DFT results

[DFT (PBEsol)] VWN2 (P-6m2): average DOS within approximately ±0.4 eV of the Fermi level = 0.348 states/eV per atom
[DFT-LDA] CuO (P63/mmc) (remark: doubtful: it relaxed to a cell whose proportions differ from the given one's by over 8%): average DOS within approximately ±0.4 eV of the Fermi level = 0.948 states/eV per atom
[DFT-LDA] WTi2ReS8 (P-6m2) (remark: doubtful: the average over energy may be far from the value at the Fermi level itself, and can even change the other way): average DOS within approximately ±0.4 eV of the Fermi level = 0.388 states/eV per atom
[TPSS] monoclinic Ge₃Ni₅ (C2/c, #15), +2% [001] uniaxial strain: average DOS within approximately ±0.4 eV of the Fermi level = 0.536 states/eV per atom, E_strained − E_unstrained = 2.521 meV per atom, applied uniaxial stress (σ > 0 for tension) = 3.309 GPa
[optB88-vdW] TaW5N6 (Pm), +1.6% biaxial strain in the (001) plane: average DOS within approximately ±0.4 eV of the Fermi level = 0.472 states/eV per atom
[DFT (PBEsol)] orthorhombic O₅SiW (Pmma, #51): average DOS within approximately ±0.4 eV of the Fermi level = 0.307 states/eV per atom
[DFT-LDA] hexagonal MoNbS₈Ti₂ (P6̄m2, #187): average DOS within approximately ±0.4 eV of the Fermi level = 0.421 states/eV per atom
[DFT (PBEsol)] tetragonal B₂CrFe₄Si (I4/mcm, #140), at p = 10 GPa: average DOS within approximately ±0.4 eV of the Fermi level = 0.977 states/eV per atom, spin polarization around the Fermi energy = -12.94 %, maximum local spin moment = 1.061 Bohr magnetons
[PBE+D3(BJ)] Au2CuSn3 (P-3m1), +2% uniaxial strain along [1-100]: average DOS within approximately ±0.4 eV of the Fermi level = 0.348 states/eV per atom
[DFT-LDA] monoclinic GeSi₂Sn (Cm, #8), +1% [100] uniaxial strain: average DOS within approximately ±0.4 eV of the Fermi level = 0.120 states/eV per atom
[rev-vdW-DF2] trigonal SSn₆ (P3̄1c, #163) (remark: doubtful): average DOS within approximately ±0.4 eV of the Fermi level = 0.501 states/eV per atom
[r2SCAN meta-GGA] tetragonal Ni₃RuSi₈ (P4/mmm, #123) (remark: doubtful): average DOS within approximately ±0.4 eV of the Fermi level = 0.231 states/eV per atom
[AM05] monoclinic As₅Mn₃NiSb₃ (Pm, #6) (remark: not the ground state): average DOS within approximately ±0.4 eV of the Fermi level = 0.611 states/eV per atom, spin polarization around the Fermi energy = -38.16 %, maximum local spin moment = 1.165 Bohr magnetons
[DFT (PBEsol)] trigonal AlLa₃O₉Ti₂ (P3̄m1, #164), shear strain of +3% between the [0001] and [112̄0] directions: average DOS within approximately ±0.4 eV of the Fermi level = 0.323 states/eV per atom, spin polarization around the Fermi energy = 12.11 %, maximum local spin moment = 0.350 Bohr magnetons
[AM05] hexagonal N₂WZr (P6̄, #174): average DOS within approximately ±0.4 eV of the Fermi level = 0.157 states/eV per atom
[DFT (PBEsol)] Mo3ReS4Se4 (P-6m2), +2% biaxial strain in the (0001) plane: average DOS within approximately ±0.4 eV of the Fermi level = 0.242 states/eV per atom